Computed values

Ba2SrPbO5 (P-42m); rev-vdW-DF2 (remark: doubtful: it includes the strain energy of another functional's geometry); energy of mixing from Ba3PbO5 and Sr3PbO5 in the P-43m structure: 0.902 meV/atom